Relaxed structures from a DFT study of the reaction CHCCH* → CHC* + CH* on Ni/Si-terminated NiSi(111) precovered with 13.0 O per nm²

They can include metastable forms and reference structures, such as a clean host or a free molecule. Learned potentials proposed many of the starting structures, and made any amorphous part.

A slab (Ni42O15Si48), relaxed in rev-vdW-DF2 with the first 51 atoms held:
105
Lattice="12.2077 0 0 -3.6401 9.4845 0 0 0 22.5" pbc="T T F"
Si 10.925 0.632 6
Si 5.643 3.794 6
Si 0.36 6.955 6
Ni 10.224 2.833 6.214
Ni 4.942 5.995 6.214
Ni -0.341 9.156 6.214
Si 5.426 0.475 6.349
Si 0.144 3.637 6.349
Si 7.069 6.798 6.349
Si 1.746 1.488 6.425
Si 8.671 4.65 6.425
Si 3.389 7.811 6.425
Ni 3.874 2.291 6.56
Ni -1.409 5.453 6.56
Ni 5.516 8.614 6.56
Si 8.455 1.331 6.774
Si 3.172 4.492 6.774
Si -2.11 7.654 6.774
Ni 6.365 2.25 7.511
Ni 1.083 5.412 7.511
Ni 8.008 8.573 7.511
Ni -0.119 1.743 7.78
Ni 6.806 4.905 7.78
Ni 1.523 8.066 7.78
Si 9.998 2.662 8.517
Si 4.716 5.824 8.517
Si -0.567 8.985 8.517
Ni 2.372 1.702 8.731
Ni 9.297 4.863 8.731
Ni 4.015 8.025 8.731
Si 6.102 0.357 8.942
Si 4.499 2.505 8.866
Si 0.82 3.518 8.942
Si -0.783 5.667 8.866
Si 7.745 6.68 8.942
Si 6.142 8.828 8.866
Ni 8.229 1.16 9.077
Ni 2.947 4.321 9.077
Ni -2.336 7.483 9.077
Si 0.603 0.2 9.291
Si 7.528 3.361 9.291
Si 2.246 6.522 9.291
Ni 10.721 1.119 10.028
Ni 5.438 4.28 10.028
Ni 0.156 7.441 10.028
Ni 4.236 0.612 10.297
Ni -1.046 3.773 10.297
Ni 5.879 6.934 10.297
Si 2.147 1.531 11.033
Si 9.072 4.692 11.033
Si 3.789 7.854 11.033
Ni 6.679 0.541 11.217
Ni 1.434 3.705 11.239
Ni 8.306 6.886 11.345
Si -1.765 7.695 11.344
Si -0.155 5.425 11.433
Si 8.754 1.439 11.483
Ni 7.301 3.17 11.531
Si 3.625 4.553 11.453
Ni 2.018 6.23 11.469
Si 6.778 8.636 11.475
Si 5.168 2.276 11.582
Ni 0.391 0.004 11.688
Si -0.27 2.254 11.758
Si 6.391 5.568 11.927
Si 1.495 8.505 11.933
Ni -0.646 9.42 12.232
Ni 9.925 3.245 12.568
Ni 4.375 6.35 12.66
Ni 10.426 0.892 12.828
Ni -0.062 7.144 12.776
Ni 3.219 2.843 12.853
Ni -2.06 5.761 12.864
Ni 4.836 8.928 12.854
Ni 5.421 3.942 13.108
Ni 8.004 4.952 13.249
Si 1.717 4.578 13.52
Si 8.876 7.52 13.64
Ni 1.99 6.812 13.841
Ni -0.284 2.263 13.943
Si 1.268 0.23 13.978
O 2.941 0.815 14.018
Si 3.04 8.903 14.178
O 0.383 4.08 14.45
Si 7.115 3.413 14.568
O 7.597 7.84 14.604
Si -1.224 4.642 14.713
O 5.599 0.536 14.768
Si 6.107 8.543 14.776
Si 9.74 1.941 14.864
O 8.098 2.171 14.936
Si 4.196 6.425 14.985
Si -0.055 7.211 14.979
O 0.644 1.136 15.138
Si 4.046 0.659 15.265
Si 4.556 3.549 15.271
O 2.974 7.617 15.352
O 10.354 3.352 15.611
O 5.436 7.288 15.65
O 9.873 0.474 15.663
O -0.874 5.982 15.726
O 3.922 4.998 15.808
O 6.128 3.557 15.879
O -0.038 8.649 15.864
O 3.931 2.139 15.97
